Computed values

With G₀W₀@r²SCAN, we obtain for CoAgP2Se6 [P2/c] a smallest direct energy gap from single-shot GW with r²SCAN orbitals and eigenvalues of 1.71 eV and a difference between the direct and fundamental band gaps (G0W0 from r2SCAN) of 0.07 eV.
Calculations on Cs2KScBr6 [I4/m] with G₀W₀@r²SCAN yield a smallest direct energy gap from single-shot GW with r²SCAN orbitals and eigenvalues of 6.48 eV and a difference between the direct and fundamental band gaps (G0W0 from r2SCAN) of 0.00 eV.
Calculations on Li3Cs3As2 [R-3m] (start: r²SCAN) with G₀W₀@r²SCAN yield a smallest direct energy gap from single-shot GW with r²SCAN orbitals and eigenvalues of 2.55 eV and a difference between the direct and fundamental band gaps (G0W0 from r2SCAN) of 0.37 eV.
With G₀W₀@r²SCAN, we obtain for 3R-ZrCl2 [R3m] (start: r²SCAN) a smallest direct energy gap from single-shot GW with r²SCAN orbitals and eigenvalues of 2.03 eV and a difference between the direct and fundamental band gaps (G0W0 from r2SCAN) of 0.58 eV.
Calculations on AlGaLi2O4 [Pmn21] (start: r²SCAN) with G₀W₀@r²SCAN yield a smallest direct energy gap from single-shot GW with r²SCAN orbitals and eigenvalues of 7.05 eV and a difference between the direct and fundamental band gaps (G0W0 from r2SCAN) of 0.01 eV.
With G₀W₀@r²SCAN, we obtain for rhombohedral CsGeBr3 [R3m] (start: r²SCAN) a smallest direct energy gap from single-shot GW with r²SCAN orbitals and eigenvalues of 2.20 eV and a difference between the direct and fundamental band gaps (G0W0 from r2SCAN) of 0.00 eV.
Calculations on Ba2AsI2 [C2/m] (start: r²SCAN) with G₀W₀@r²SCAN yield a smallest direct energy gap from single-shot GW with r²SCAN orbitals and eigenvalues of 2.03 eV and a difference between the direct and fundamental band gaps (G0W0 from r2SCAN) of 0.00 eV.
Calculations on ScKP2O7 [P312] (start: r²SCAN) with G₀W₀@r²SCAN yield a smallest direct energy gap from single-shot GW with r²SCAN orbitals and eigenvalues of 9.17 eV and a difference between the direct and fundamental band gaps (G0W0 from r2SCAN) of 0.32 eV.
Calculations on TaHfLuO6 [Cc] with G₀W₀@r²SCAN yield a smallest direct energy gap from single-shot GW with r²SCAN orbitals and eigenvalues of 6.02 eV and a difference between the direct and fundamental band gaps (G0W0 from r2SCAN) of 0.03 eV.
As measured, CdSe (P63mc) has a band gap of 1.74 eV (α, 298 K). With G₀W₀@r²SCAN, we obtain for cadmoselite (CdSe) a smallest direct energy gap from single-shot GW with r²SCAN orbitals and eigenvalues of 1.82 eV and a difference between the direct and fundamental band gaps (G0W0 from r2SCAN) of 0.00 eV.
With G₀W₀@r²SCAN, we obtain for LuOCl [P63mc] a smallest direct energy gap from single-shot GW with r²SCAN orbitals and eigenvalues of 7.21 eV and a difference between the direct and fundamental band gaps (G0W0 from r2SCAN) of 0.22 eV.
With G₀W₀@r²SCAN, we obtain for Tl4Ba3O5 [R3m] (start: r²SCAN) a smallest direct energy gap from single-shot GW with r²SCAN orbitals and eigenvalues of 2.60 eV and a difference between the direct and fundamental band gaps (G0W0 from r2SCAN) of 0.00 eV.